Calculated properties

We ran HSE06 (partly with r2SCAN force constants) + T-matrix and Boltzmann transport on K at the In position in ZnInGaO₄ [R3m] (ordered model, charge -2, no free-carrier scattering, 1e20 defects/cm³, averaged over directions) (remark: the same calculation in r2SCAN missed its lab check on dopants that give free carriers; the real, disordered material conducts heat much less well) and found that its lattice thermal conductivity at 300 K (with only the defect's mass change) is 23.2 W/(m K). We ran r2SCAN + T-matrix and Boltzmann transport on Zn at the In position in bixbyite In₂O₃ (C2-symmetric In site, neutral, 1 unpaired electron) (remark: this method missed its lab check; leaves out scattering by the defect's spin or reorientation; the change in the bonds probably reaches beyond the atoms calculated; sensitive to a small gap between the defect's levels) and found that its lattice thermal conductivity at 300 K (1e17 defects/cm³) is 13.4 W/(m K), its lattice thermal conductivity at 300 K (1e18 defects/cm³) is 13.4 W/(m K), its lattice thermal conductivity at 300 K (1e19 defects/cm³) is 13.3 W/(m K), its lattice thermal conductivity at 300 K (1e20 defects/cm³) is 12.4 W/(m K) and its lattice thermal conductivity at 300 K (1e21 defects/cm³) is 8.72 W/(m K). We ran HSE06 (partly with r2SCAN force constants) + T-matrix and Boltzmann transport on interstitial Al in 4H-SiC (4H polytype, charge +1, no free-carrier scattering, averaged over directions) (remark: the same calculation in r2SCAN missed its lab check on dopants that give free carriers; the defect's scattering is probably a little low; rough, as it's largely extrapolated to long waves; from a small supercell, whose images affect the defect strongly) and found that its lattice thermal conductivity at 300 K (1e21 defects/cm³) is 91.1 W/(m K). We ran r2SCAN + T-matrix and Boltzmann transport on a Re substitutional in C [Fd-3m] (charge +1, 2 unpaired electrons, no free-carrier scattering, 1e20 defects/cm³) (remark: this method missed its lab check on dopants that give free carriers; leaves out scattering by the defect's spin or reorientation) and found that its lattice thermal conductivity at 300 K (with only the defect's mass change) is 494 W/(m K) and its lattice thermal conductivity at 300 K (with only the defect's force-constant change) is 713 W/(m K).